NbTaCN (P3m1), substitutional Pb impurity at the Ta site (next to 6 C), 1 out of 12 by r²SCAN+rVV10 → substitution energy E_sub 8.53 eV
Na2H4AlO4Cl (P4/nmm), neutral Cl vacancy, 48-atom cell by r²SCAN+D4 → calculated largest gap near EF 3.889 eV, calculated energy gap between occupied and unoccupied states 0.421 eV
SnCu8 (I4/mmm), neutral vacancy on the Cu sublattice (next to 10 Cu and 2 Sn), supercell of 27 atoms by r²SCAN → mean outward displacement of first-shell atoms from the defect site -0.018 Å, maximum displacement of a host atom from its unrelaxed position 0.153 Å
Au2NaK3Sb2 (Pm), substitutional Hg impurity at the Au site, 1 out of 8 by rev-vdW-DF2 (remark: doubtful: it includes the strain energy of another functional's geometry) → substitution energy E_sub 0.73 eV
Ir2Pt2Ni (C2/m) by SevenNet-l3i5 (machine-learned potential) → E_f 0.08 eV atom⁻¹
Al8ZnNi6 (R-3), substitutional Cd impurity at the Al site (11-fold site), 1 out of 16 by HSE → DOS within ~0.4 eV of EF 0.263 states/eV per atom
Ir3CoLa2 (R-3m) by HSE → DOS within ~0.4 eV of EF 0.507 states/eV per atom, frequency of the highest optical mode at Γ in the computed cell 204.9 cm^-1
TaNbIn (I4mm), (100) surface, 8.7 Å film by optB86b-vdW (remark: doubtful: it includes the strain energy of another functional's geometry) → surface energy per unit area 2.44 J/m2
Sc4SiAsS2 (P2/m), substitutional P impurity at the As site, 1 out of 4 by r²SCAN → DOS within ~0.4 eV of EF 0.267 states/eV per atom
InAuNi2Sb (11-20) (P3m1), t_film = 6.3 Å by LDA → workfunction 4.71 eV
YLa4Mg5 (1 0 1) (P4/mmm), t_film = 11.4 Å by HSE (remark: doubtful: it includes the strain energy of another functional's geometry) → surface energy per unit area 0.92 J/m2
GaCuCa4 (I422), neutral vacancy on the Ga sublattice, supercell of 24 atoms by GGA-PBEsol → DOS within ~0.4 eV of EF 0.894 states/eV per atom
NbScO4 (C2/m), substitutional Cd impurity at the Sc site, 1 out of 6 by r²SCAN+rVV10 → net spin magnetization integrated over the cell 1 Bohr magnetons, largest atomic spin magnetic moment 0.562 Bohr magnetons
Ni6Sc2Si, (0001) thin film, approximately 11 Å thick, indexed in the unit cell of the ordered structure by r²SCAN → DOS within ~0.2 eV of EF 0.427 states/eV per atom
RuNb8 (1 0 1) (I4/mmm), t_film = 12.3 Å by WC → DOS within ~0.2 eV of EF 0.946 states/eV per atom
RhTi2 (Cmcm) by HSE12 → DOS within ~0.4 eV of EF 0.489 states/eV per atom